Computed values

| crystal | case | functional | remark | result |
|---|---|---|---|---|
| clean molybdenum (110) surface | reaction C6H13S* → C6H13* + S* at a full inhibitor layer of hexanethiol (bound by HexSH → C6H13S* + ½ H2; 5.9 per nm²), 1.54 nm² of surface per supercell | transition-state theory on rev-vdW-DF2//r²SCAN+rVV10 | r2SCAN+rVV10 missed its lab check on layers' densities and losses; the loss may only thin the layer; the product can fall back, so it assumes a further step that takes 1 s; the products may lie far above their lowest places; with estimated vibrations | log10 of the net turnover frequency in s⁻¹ at 150 °C, neglecting competing reactions -1.3; log10 of the net turnover frequency in s⁻¹ at 250 °C, neglecting competing reactions -1.0; log10 of the net turnover frequency in s⁻¹ at 350 °C, neglecting competing reactions -0.9; log10 of the net turnover frequency in s⁻¹ at 450 °C, neglecting competing reactions -0.7 |
| bare Cu(111) | tricarbonyl(trimethylenemethane)ruthenium adsorbed on a full inhibitor layer of 2,2,6,6-tetramethyl-3,5-heptanedione (enol) (bound by Hthd → C11H19O2* + ½ H2; 1.3 per nm²), 1.48 nm² cell, gas at 10 Pa | transition-state theory on rev-vdW-DF2//r²SCAN+rVV10 | not checked against measurements; the inhibitors move aside, over an unknown barrier; with estimated vibrations | log10 θ_eq of the intact molecule at 250 °C, neglecting reactions -12.9 |